Calculated properties

| formula | system | theory | result |
|---|---|---|---|
| acetone adsorbed on bare Co(0001) | coverage 1.19 per nm², intact | rev-vdW-DF2 | shortest C(adsorbate)-Co(surface) bond length 2.01 Å |
| CH₂CCHCCH(ads) on CoAl(110) with Al/Co termination | - | rev-vdW-DF2 | shortest adsorbate-to-substrate C–Co bond distance 1.90 Å; shortest adsorbate-to-substrate C–Al bond distance 2.09 Å; C–H bond length in the adsorbate 1.10 Å; longest C-C bond length in the adsorbate 1.45 Å |